Simulation summary

Q: What does LAK give for Na$_3$BiO$_4$ (sodium bismuth oxide) [P2/c]?
A: The effective mass of electrons is 0.39 m_0.

Task: estimate the PBEsol result for the Fe-Co compound Fe$_4$Co [C2/c].
Answer: lattice parameter along the a axis 10.59 Å, b-axis length 4.203 Å, c lattice constant 4.554 Å, density 9.546 g cm⁻³, average nearest-neighbour interatomic distance 2.367 Å and cell angle beta (conventional cell) 104.3 degrees

Q: What does r2SCAN give for BiGe$_2$SbTa$_2$ [P4mm]?
A: The mean density of states in a window of roughly ±0.4 eV centred on E$_F$ is 0.267 states/eV per atom.

Task: estimate the r2SCAN result for InGaAlP$_3$ (indium gallium aluminum phosphide) [Imm2].
Answer: lowest optical-branch frequency at the BZ center (negative for an imaginary mode) 79.41 cm^-1

Task: estimate the SevenNet-0 (machine-learned potential) result for neutral Mo on the W site ($\mathrm{Mo_{W}}$) in MoS$_2$Te$_2$W [P-6m2] (24-atom cell, from the pure elements) (remark: doubtful: it includes the strain energy of another functional's geometry).
Answer: ΔE$_f$ -0.19 eV

Task: estimate the r2SCAN result for a (11-20) slab of lithium niobite (LiNbO$_2$) (7.2 Å film).
Answer: electron affinity χ 2.50 eV

Q: What does PBE+D3(BJ) give for F at the O position ($\mathrm{F_{O}}$) (next to 2 Zn) in Sn$_3$ZnO$_4$ (tin zinc oxide) [Pmm2] (1 in 16) (remark: doubtful: the moment doesn't fit the electron count, so bands are partly filled on this k-mesh)?
A: The total magnetization of the cell is 0.511 μB and the maximum local spin moment is 0.013 μB.

Q: What does SevenNet-0 (machine-learned potential) give for CoGeNiSi [Pmm2] (remark: doubtful: it relaxed to a cell whose proportions differ from the given one's by over 8%; without LO-TO splitting)?
A: The ω$_{max}$(Γ) is 370 cm^-1.